Calculated properties

With TASK on r2SCAN+rVV10 geometries, we obtain for a polar tetragonal (P4mm) PbTiO3(001) slab between the (001) faces of two short-circuited rhodium electrodes (17 cation planes thick, ending in TiO2, fcc Rh strained to fit the film, abrupt single-domain model) (remark: the same calculation in r2SCAN+rVV10 missed its lab check; carriers spilled into the film in r2SCAN+rVV10, so barriers and fields reflect a pinned band edge, not the interface; includes any change in the interface's bonding) a change in electron barrier height on polarisation reversal (pointing away from the electrode minus towards it) of 1.22 eV.

Calculations on the aqueous cleavage of the Al-O bond of [C2H8AlO8]⁺ (SMILES O=C1[O][Al+:1](<-[OH2])(<-[OH2])(<-[OH2])(<-[OH2:2])[O]C1=O, between its mapped atoms) by water (aqua ligand exchange, in pure water, 3 extra water molecules treated explicitly) with ωB97M-V/SMD//B3LYP-D4 (remark: this method missed its lab check; ωB97M-V's barriers on metals are below measured ones) yield a gas-phase electronic contribution to ΔG‡ at 25 °C of 37.2 kJ/mol, an implicit solvation contribution to the free energy barrier at 25 °C of 14.2 kJ/mol, a ΔZPVE term in ΔG‡ (25 °C) of -9.4 kJ/mol, a thermal enthalpy contribution to the Gibbs free energy of activation at 25 °C of 2.0 kJ/mol and an entropy correction (-TΔS) to the Gibbs activation energy at 25 °C of -6.2 kJ/mol.

Calculations on V lattice-matched in-plane to an Ni(100) substrate (3 ML film) with r2SCAN+rVV10 (remark: the program warned about an electronic state) yield a work function Φ of 5.13 eV, a closest film–substrate contact to Ni, first film layer of 2.57 Å, a first-layer Bader charge per atom of 0.37 e, an abs(μ_spin) per atom (Hirshfeld, top layer) of 0.18 μ_B and a d-band center of the topmost atomic layer (E_F = 0) of 0.76 eV.

Calculations on the gas-phase dissociative ionization e⁻ + Ru(allyl)Cl(CO)3 → Ru(allyl)Cl(CO)2 + CO⁺ + 2 e⁻ with r2SCAN-D4//ωB97X-D3(BJ) (remark: not checked against measurements) yield a 0 K thermochemical threshold energy of 15.46 eV.

With HISS, we obtain for a regular Ge-Ge bond near the nitrided GeO2/Ge(001) interface (1.1 Å into the Ge from interface 2, total charge 0, reaction: Ge-Ge + H2 → Ge-H + H-Ge) (remark: one path at one site in one model; not checked against measurements) an E_TS − E_IS of 2.91 eV, a reverse energy barrier of 2.19 eV and an E_FS − E_IS of 0.72 eV.

Calculations on gaseous Mn(C5Me5)2 with ωB97M-V//PBE0-D3(BJ) yield an energy of the sextet relative to the doublet of 53.7 kJ/mol.

Calculations on the isolated neutral P–Sc diatomic system (lowest-energy state found, with respect to the isolated atoms) with scalar-relativistic MP2 (remark: not checked against measurements) yield an interaction energy at a separation of 0.5 Å of 719.9 eV, an interaction energy at a separation of 0.6 Å of 435.4 eV, an interaction energy at a separation of 0.7 Å of 285.7 eV, an interaction energy at a separation of 0.8 Å of 188.7 eV, an interaction energy at a separation of 0.9 Å of 119.6 eV and an interaction energy at a separation of 1 Å of 75.17 eV.

With B3LYP-D4/C-PCM with no outer waters, we obtain for AsO2(HO2)2(OH)²⁻ (aq) (trigonal bipyramidal, singlet, ligand bound by 2 O, protonated at O ×2; ligand, in any protonation state: peroxide) a shortest As–O bond distance to the ligand of 1.942 Å, a longest bond length from As to the ligand's O of 1.971 Å, an As–O bond length for the oxo ligand of 1.689 Å and a bond length R(As–OH) of 1.810 Å.

With LC-ωPBE-D3(BJ)/SMD//B3LYP-D4, we obtain for the aqueous cleavage of the Ti-O bond of Ti(OH)3-OTi(OH)3 (a cluster model of TiO2) by Cl⁻ (3 further explicit waters, etchant at 1 mol/L, a path on which the metal first binds the new group) (remark: this method missed its lab check; the metal has fewer neighbors than in many solids, so may react far more easily than its film; the metal may hold too few waters; ωB97M-V's barriers on metals are below measured ones; forms with a further bridge, which can be much lower, were left out) an overall free-energy barrier ΔG‡ (25 °C, largest climb from the reactants or any earlier minimum) of 55.9 kJ/mol and a log10 of the pseudo-first-order Eyring rate constant per bond in s⁻¹ at 25 °C and 1 mol/L etchant of 3.0.

Calculations on a defect pair of a bismuth substitutional and an interstitial nitrogen atom in Si (charge +1, Cs symmetry, local vibrational mode: the highest of 3) with r2SCAN yield a mode kinetic energy fraction on the defect N of 0.78, a fraction of the mode's kinetic energy on a Si atom 1.73 Å from the defect's N atom of 0.09, a fraction of the mode's kinetic energy on a Si atom 1.74 Å from the defect's N atom of 0.07, a fraction of the mode's kinetic energy on a Si atom 1.75 Å from the defect's N atom of 0.06 and an angle between ⟨111⟩ and the displacement of the defect N atom of 10 deg.

Calculations on the gas-phase electron-impact dissociative ionization WH2F3 + e⁻ → H⁺ + WHF3 + 2e⁻ with r2SCAN-D4//ωB97X-D3(BJ) (remark: not checked against measurements) yield a 0 K thermochemical threshold energy of 15.87 eV.

With HSE06, we obtain for platinum substituting for germanium in GeSi3 (P-4m2) (ordered alloy) (remark: spin-orbit coupling matters here, and is left out; less sure for a partly filled d or f shell; a charge may not be stable; this method missed its lab check) a (0/1-) defect level above the top of the valence band of 0.84 eV and a (0/1-) defect level below the bottom of the conduction band of 0.08 eV.